First-principles data

1. NbNiAs [Pnma]: r2SCAN+rVV10 ΔHf -0.61 eV per atom
2. ScGa₁₅Te₈Se₃₂ [I4̄]: HSEsol ΔHf -0.55 eV per atom
3. Mn₄Co₈Ga₃Si [Pm3̄m]: r2SCAN meta-GGA ΔHf -0.30 eV per atom
4. Sr2ScIrO6 [C2/m]: r2SCAN meta-GGA ΔHf -2.65 eV per atom
5. Th₄C₂O [R3̄m]: r2SCAN meta-GGA ΔHf -1.14 eV per atom
6. NdCrO4 [I41/amd]: r2SCAN meta-GGA ΔHf -2.81 eV per atom
7. ZnS₂O₆F₂ [P3̄]: r2SCAN+rVV10 ΔHf -1.69 eV per atom
8. Ti₂CuSi₂ [C2/m]: r2SCAN meta-GGA ΔHf -0.63 eV per atom